Calculations on Rh₂AgNaO₄ (P2/m) with HSE06 yield a computed Eg (direct) of 2.20 eV.
With r²SCAN+rVV10, we obtain for CdLi₂GeTe₄ (I4̄) a crystallographic density Dx of 4.74 g/cc, an energy above the convex hull of competing phases of 11 meV per atom and a cohesive energy of 2.91 eV atom⁻¹.
Calculations on Rh₂TcMo (P4/mmm) with r2SCAN yield a largest local moment of 0.53 μ_B, a spontaneous magnetization of 0.09 T, a spin polarization ratio at the Fermi energy (absolute value) of 0.0 % and a magnetic energy difference ΔE = E_other − EFM (lowest-energy other order) of 5 meV per magnetic atom.
Calculations on PdIrLi₂ (Pmm2) with r2SCAN yield a volume of 13.4 A^3/atom.
With r2SCAN, we obtain for NiK₂P₂ (Cmcm) an ε_elec from r2SCAN of 7.41.
Calculations on AuLi₃N₄ (P4/mmm) with PBE yield a ΔEf of -0.22 eV atom⁻¹.
With r2SCAN, we obtain for ZnHfC₃N₆ (P6̄c2) a magnetic moment per atom of 0.00 μB per atom.
Calculations on Sc₃N₂S (P3̄m1) with PBEsol yield a ρph(300 K) along the most conductive axis of 10.60 μΩ-cm, a resistivity anisotropy ρ_max/ρ_min of 5.62, a resistivity due to phonon scattering at 77 K, calculated with Ziman's formula of 0.56 μΩ-cm, a temperature coefficient of resistivity (TCR) due to electron-phonon scattering at 300 K of 0.485 % per K, a τ_Drude(300 K) of 22.1 fs and a PBEsol plasma energy of 3.90 eV.
With PBEsol, we obtain for antiperovskite TlTi₃C a volume of 14.9 A^3/atom.
Calculations on NaCs₂Sb (P6₃/mmc) with r2SCAN yield a volume of 46.0 A^3/atom.
Calculations on SnCdK₂S₄ (Pc) with r2SCAN yield an optical permittivity ε_opt of 4.20, a minimum optical phonon frequency at q = 0 of 43 cm-1, a highest Γ-point phonon frequency including LO–TO splitting of 383 cm-1 and an average frequency ω_avg of the polar lattice vibrations of 131 cm-1.
With r²SCAN+rVV10 with independent particles and HSE06's gap, we obtain for AlAuLi₂As₂ (Ibam) (gap: HSE06, wavelength: 589, thickness: 500) a polarization-dependent absorption edge shift of 0.92 eV, a linear absorption coefficient at a wavelength of 589 nm of 15.56 per μm, a maximum theoretical power conversion efficiency (PCE) of a solar absorber layer 500 nm thick of 25.1 % and an ion-clamped dielectric constant within the independent-particle approximation (IPA) of 12.86.